Computed values

O interstitial in low-density amorphous InGaZnO₄ (5.24 g/cm³), site hosting a peroxide (O₂²⁻) unit at defect charge 0, one O lying 2.14 and 2.15 Å from two In atoms, the other 2.04 Å from Zn and 2.28 Å from In by HISS (remark: a learned potential made the glass; not checked against measurements, and a related check on crystals missed; a single hole may be bound too weakly; one site in one model) → (0/-1) acceptor level below the conduction band 1.05 eV, (0/-1) acceptor level above the valence band 2.30 eV
α-cristobalite SiO2(101) with 4.9 single silanols per nm², Hf atom (in C6H20HfLaN3O2; bonded to O and 3 N) of the adsorbed product of the step La-O-H* + Hf(NMe2)4 → La-O-Hf(NMe2)3* + HNMe2 (earlier: LaCp3 binds at O-H and loses Cp as CpH, then H2O replaces the grafted group's Cp with OH, releasing CpH (twice)), coverage 0.61 per nm² by r²SCAN ΔSCF on r²SCAN+rVV10 geometries (remark: not checked against measurements; the product may have lower forms; less sure, as electrons probably drifted into a level that the hole pulls down; less sure for a transition metal in a compound) → Hf 4f7/2 BE shift vs. Hf coordinated by 4 N in a free TDMAH molecule 0.41 eV, final-state (screening) part of the Hf 4f7/2 shift (relative to Hf bonded to 4 N in gaseous Hf(NMe2)4) -0.40 eV